Calculated properties

- AgTeF6 (Fm-3m), (110) face, 9.1 Å thick: r2SCAN meta-GGA (remark: doubtful) workfunction 6.4 eV
- CaLa2Cu2O6 (I4/mmm), (101) face, 7.4 Å thick: DFT (PBEsol) electronic DOS in a window of about ±0.2 eV centered on the Fermi energy 0.439 states/eV per atom
- Ta3Nb4N7 (I4/mmm): PET-OMAD-S (machine-learned potential) formation energy -1.2 eV/atom
- Nb10Ge7 (P-31m), (11-20) face, 7.8 Å thick: r2SCAN+rVV10 calculated electronic band gap 0.0 eV